Simulation summary

Compound, Space group, System, Functional, Band gap of the paramagnetic state from DMFT [eV], DMFT mass enhancement 1/Z, DMFT Sommerfeld coefficient per mole of formula units [mJ/(mol K²)], "max. long-lived local moment mz (DMFT, PM phase) [μ_B]", Largest equal-time local moment ⟨m_z²⟩^(1/2) from dynamical mean-field theory (DMFT) [μ_B]
C3 Cr6 Ga1 Li1 Mg1, P312, "double counting: fixed, bands: pbesol, kelvin: 600", "PBEsol+DMFT at 600 K with a fixed double counting, paramagnetic", 0.0, 2.11, 109.9, 1.05, 2.27